{"compound": "MgAl2Te2Se2", "space_group": "P1, no. 1", "method": "r2SCAN+rVV10", "RMS atomic displacement (Mg, a axis, 298 K) [Å]": 0.122, "b-axis RMS displacement of Mg at 298 K [Å]": 0.122, "rms vibrational amplitude of magnesium in the c direction at 298 K [Å]": 0.132, "RMS atomic displacement (Al, a axis, 298 K) [Å]": 0.114, "b-axis RMS displacement of Al at 298 K [Å]": 0.113, "rms vibrational amplitude of aluminum in the c direction at 298 K [Å]": 0.109}
{"compound": "Cs2KMn(CN)6", "space_group": "P21/c, no. 14", "method": "r2SCAN", "RMS atomic displacement (Cs, a axis, 298 K) [Å]": 0.223, "b-axis RMS displacement of Cs at 298 K [Å]": 0.194, "rms vibrational amplitude of cesium in the c direction at 298 K [Å]": 0.233, "RMS atomic displacement (K, a axis, 298 K) [Å]": 0.187, "b-axis RMS displacement of K at 298 K [Å]": 0.167, "rms vibrational amplitude of potassium in the c direction at 298 K [Å]": 0.178}
{"compound": "ZnAlSbTe", "space_group": "R3m, no. 160", "method": "r2SCAN+rVV10", "rms vibrational amplitude of zinc in the c direction at 298 K [Å]": 0.116, "u_rms of Zn perpendicular to c at 298 K [Å]": 0.126, "rms vibrational amplitude of aluminum in the c direction at 298 K [Å]": 0.109, "u_rms of Al perpendicular to c at 298 K [Å]": 0.106, "rms vibrational amplitude of antimony in the c direction at 298 K [Å]": 0.103, "u_rms of Sb perpendicular to c at 298 K [Å]": 0.099}
{"compound": "Ba2AgO2F", "space_group": "R-3m, no. 166", "method": "r2SCAN", "rms vibrational amplitude of silver in the c direction at 298 K [Å]": 0.144, "u_rms of Ag perpendicular to c at 298 K [Å]": 0.151, "rms vibrational amplitude of barium in the c direction at 298 K [Å]": 0.152, "u_rms of Ba perpendicular to c at 298 K [Å]": 0.111, "rms vibrational amplitude of oxygen in the c direction at 298 K [Å]": 0.152, "u_rms of O perpendicular to c at 298 K [Å]": 0.127}
{"compound": "AgBiP2S6", "space_group": "P-1, no. 2", "method": "r2SCAN+rVV10", "RMS atomic displacement (P, a axis, 298 K) [Å]": 0.098, "b-axis RMS displacement of P at 298 K [Å]": 0.099, "rms vibrational amplitude of phosphorus in the c direction at 298 K [Å]": 0.099, "RMS atomic displacement (S, a axis, 298 K) [Å]": 0.113, "b-axis RMS displacement of S at 298 K [Å]": 0.117, "rms vibrational amplitude of sulfur in the c direction at 298 K [Å]": 0.117}
{"compound": "A-type Lu2O3", "space_group": "P-3m1", "method": "r2SCAN", "rms vibrational amplitude of lutetium in the c direction at 298 K [Å]": 0.068, "u_rms of Lu perpendicular to c at 298 K [Å]": 0.073, "rms vibrational amplitude of oxygen in the c direction at 298 K [Å]": 0.084, "u_rms of O perpendicular to c at 298 K [Å]": 0.088}
{"compound": "BaFe2(P2O7)2", "space_group": "P-1, no. 2", "method": "r2SCAN+U", "RMS atomic displacement (Ba, a axis, 298 K) [Å]": 0.124, "b-axis RMS displacement of Ba at 298 K [Å]": 0.089, "rms vibrational amplitude of barium in the c direction at 298 K [Å]": 0.133, "RMS atomic displacement (Fe, a axis, 298 K) [Å]": 0.069, "b-axis RMS displacement of Fe at 298 K [Å]": 0.067, "rms vibrational amplitude of iron in the c direction at 298 K [Å]": 0.076}
{"compound": "Sc2TiO5", "space_group": "Cmc21, no. 36", "method": "r2SCAN", "RMS atomic displacement (Sc, a axis, 298 K) [Å]": 0.063, "b-axis RMS displacement of Sc at 298 K [Å]": 0.064, "rms vibrational amplitude of scandium in the c direction at 298 K [Å]": 0.064, "RMS atomic displacement (Ti, a axis, 298 K) [Å]": 0.069, "b-axis RMS displacement of Ti at 298 K [Å]": 0.059, "rms vibrational amplitude of titanium in the c direction at 298 K [Å]": 0.063}
{"compound": "Ba5Pt2O9", "space_group": "P321, no. 150", "method": "r2SCAN", "rms vibrational amplitude of barium in the c direction at 298 K [Å]": 0.094, "u_rms of Ba perpendicular to c at 298 K [Å]": 0.094, "rms vibrational amplitude of platinum in the c direction at 298 K [Å]": 0.063, "u_rms of Pt perpendicular to c at 298 K [Å]": 0.067, "rms vibrational amplitude of oxygen in the c direction at 298 K [Å]": 0.094, "u_rms of O perpendicular to c at 298 K [Å]": 0.096}
{"compound": "PrCuIn", "space_group": "P-62m, no. 189", "method": "r2SCAN", "rms vibrational amplitude of praseodymium in the c direction at 298 K [Å]": 0.097, "u_rms of Pr perpendicular to c at 298 K [Å]": 0.093, "rms vibrational amplitude of copper in the c direction at 298 K [Å]": 0.110, "u_rms of Cu perpendicular to c at 298 K [Å]": 0.106, "rms vibrational amplitude of indium in the c direction at 298 K [Å]": 0.097, "u_rms of In perpendicular to c at 298 K [Å]": 0.092}
{"compound": "ordered LiTa0.25Nb0.75O3", "space_group": "R3, no. 146", "method": "r2SCAN", "rms vibrational amplitude of oxygen in the c direction at 298 K [Å]": 0.080, "u_rms of O perpendicular to c at 298 K [Å]": 0.078}
{"compound": "LaVO4", "space_group": "P4/nbm, no. 125", "method": "r2SCAN", "rms vibrational amplitude of lanthanum in the c direction at 298 K [Å]": 0.076, "u_rms of La perpendicular to c at 298 K [Å]": 0.070, "rms vibrational amplitude of vanadium in the c direction at 298 K [Å]": 0.060, "u_rms of V perpendicular to c at 298 K [Å]": 0.077, "rms vibrational amplitude of oxygen in the c direction at 298 K [Å]": 0.090, "u_rms of O perpendicular to c at 298 K [Å]": 0.092}